Simulation summary

- orthorhombic InCuAg2 (Pmmm): DFT (r2SCAN) density of states within about 0.2 eV of the Fermi level 0.277 states/eV per atom, mean Fermi velocity 12.05 10⁵ m/s, Drude plasma energy (mean over directions) 8.586 eV, resistivity times mean free path, ρλ (mean over directions) 8.947 10⁻¹⁶ Ω m²
- tetragonal MoGeAs (P4/nmm), constrained to the NbGeAs lattice: rSCAN density of states within about 0.2 eV of the Fermi level 0.717 states/eV per atom
- rhombohedral BiSc2Se (R-3m), constrained to the In2BiSe lattice: PBEsol+SOC density of states within about 0.2 eV of the Fermi level 0.659 states/eV per atom, mean Fermi velocity 3.496 10⁵ m/s
- orthorhombic Nb2VTiN2 (Imm2): DFT-PBEsol density of states within about 0.2 eV of the Fermi level 0.771 states/eV per atom, shear modulus (Hill average) 91.39 GPa, Young's modulus (Hill average) 239.0 GPa, Drude plasma energy (mean over directions) 3.279 eV, resistivity times mean free path, ρλ (mean over directions) 12.91 10⁻¹⁶ Ω m², Poisson's ratio (Hill average) 0.307
- cubic RhPd3 (Pm-3m), constrained to the Pd3Ag lattice: r2SCAN+D3(BJ)-ATM density of states within about 0.2 eV of the Fermi level 1.868 states/eV per atom, Drude plasma energy (mean over directions) 7.110 eV, resistivity times mean free path, ρλ (mean over directions) 4.492 10⁻¹⁶ Ω m²
- Al2Sn2Se3S (Fmm2), -4.5% uniaxial strain along [010]: OFR2 density of states within about 0.2 eV of the Fermi level 0.231 states/eV per atom, energy relative to the unstrained cell 5.483 meV/atom, uniaxial stress, positive in tension -1.883 GPa
- orthorhombic AgAu5 (Cmmm), under uniaxial strain of +1% in the [010] direction, other dimensions fixed: DFT (r2SCAN) density of states within about 0.2 eV of the Fermi level 0.266 states/eV per atom, energy relative to the unstrained cell 0.844 meV/atom, uniaxial stress, positive in tension 1.597 GPa
- PtAg3 (Pm-3m): hybrid DFT (HSE06) density of states within about 0.2 eV of the Fermi level 0.256 states/eV per atom, mean Fermi velocity 10.98 10⁵ m/s
- orthorhombic AlNiSc2 (Pmm2): DFT (r2SCAN) density of states within about 0.2 eV of the Fermi level 0.454 states/eV per atom, mean Fermi velocity 3.899 10⁵ m/s
- tetragonal InCu2Au (P4/mmm): vdW-DF density of states within about 0.2 eV of the Fermi level 0.264 states/eV per atom, mean Fermi velocity 11.88 10⁵ m/s
- BaGa3In (I4mm): DFT-PBEsol density of states within about 0.2 eV of the Fermi level 0.323 states/eV per atom
- tetragonal AlAuS2 (I4/mcm), constrained to the InAlS2 lattice: WC density of states within about 0.2 eV of the Fermi level 0.237 states/eV per atom
- tetragonal Mo3Ti5 (P4/mmm): DFT (r2SCAN) density of states within about 0.2 eV of the Fermi level 1.492 states/eV per atom
- monoclinic CdNbI4 (C2/m): r2SCAN+D3(BJ) density of states within about 0.2 eV of the Fermi level 0.765 states/eV per atom
- orthorhombic SnCSi (Imm2), +2.4% equibiaxial strain in (001), other strain components zero: hybrid DFT (HSE06) density of states within about 0.2 eV of the Fermi level 0.103 states/eV per atom, energy relative to the unstrained cell 15.11 meV/atom, mean in-plane stress, positive in tension 5.590 GPa
- monoclinic LuY3B4 (Cm), -1.6% equibiaxial strain in (001): DFT-PBEsol density of states within about 0.2 eV of the Fermi level 0.632 states/eV per atom, energy relative to the unstrained cell 6.014 meV/atom, mean in-plane stress, positive in tension -3.553 GPa
- rhombohedral In4Au2Pd (R-3m): DFT-PBEsol density of states within about 0.2 eV of the Fermi level 0.373 states/eV per atom
- cubic niobium monoxide (Pm-3m), +3% equibiaxial strain in (110): DFT-PBEsol density of states within about 0.2 eV of the Fermi level 0.425 states/eV per atom, energy relative to the unstrained cell 32.09 meV/atom, mean in-plane stress, positive in tension 13.40 GPa
- orthorhombic AlAu2 (Cmmm): SCAN+rVV10 density of states within about 0.2 eV of the Fermi level 0.195 states/eV per atom
- tetragonal AgNb8 (I4/mmm), +1% equibiaxial strain in (001): r2SCAN+SOC density of states within about 0.2 eV of the Fermi level 0.945 states/eV per atom
- hexagonal NiFeP (P-62m): r2SCAN+rVV10 density of states within about 0.2 eV of the Fermi level 0.623 states/eV per atom, spin polarisation near the Fermi level -39.10 %, largest spin moment on one atom 2.324 μB
- tetragonal HgRb2F5 (P4/mmm): hybrid DFT (HSE06) density of states within about 0.2 eV of the Fermi level 0.512 states/eV per atom
- tetragonal Al2CuZr2 (P4/mbm), constrained to the Zr2AuAl2 lattice: DFT (LDA) density of states within about 0.2 eV of the Fermi level 0.495 states/eV per atom
- Cr3Si-type AlMo3: DFT (LDA) density of states within about 0.2 eV of the Fermi level 0.449 states/eV per atom